DFT results

| Compound | Symmetry | System | Functional | Remark | E_vac − EF [eV] |
|---|---|---|---|---|---|
| Sn3AsTe2 | C2/m, no. 12 | (001)-oriented surface, 19.7 Å film | HSE06 | - | 4.73 |
| Zr4SnC2Se | P-6m2, no. 187 | (11-20)-oriented surface, 6.8 Å film | GGA-PBEsol | - | 3.38 |
| In2GaN3 | P-3m1, no. 164 | (10-10)-oriented surface, 11.1 Å film | PBEsol+D3(BJ) | - | 5.08 |
| Ti5Nb2 | C2/c, no. 15 | (001)-oriented surface, 8.0 Å film | HSE06 | - | 3.39 |
| Pd2AgSn | Fm-3m | (110) surface, 9.0 Å film | r²SCAN+SOC | - | 4.69 |
| PtPdTe3Se | - | neutral Te monovacancy (V_Te) (site 1 of 3) in a sheet, 24-atom cell | HSE06 | doubtful | 5.52 |
| AlB2 | P6/mmm, no. 191 | (11-20)-oriented surface, 4.5 Å film | WC | doubtful | 5.00 |
| Nb5Se2 | I4/mmm | sheet, 2 layers | LDA | - | 4.32 |
| Sc2BiO2 | I4/mmm, no. 139 | (101)-oriented surface, 3.5 Å film | HSE12 | - | 3.84 |
| Mg4RhPd2Au | R-3m | (11-20) surface, 6.7 Å film | HSE06 | - | 4.08 |
| VPt3 | - | (001) film, about 9 Å thick ({0001} on the underlying hexagonal axes) | GGA-PBEsol | - | 5.35 |
| Ti4AlC2S | P-6m2, no. 187 | (11-20)-oriented surface, 6.2 Å film | GAM | - | 3.54 |